gas-phase dissociative electron attachment e⁻ + BH2(NHtBu) → BH2⁻ + NHtBu
functional: r2SCAN-D4//ωB97X-D3(BJ)
remark: not checked against measurements; a ground state's spin is unsure
thermochemical threshold at 0 K: 5.05 eV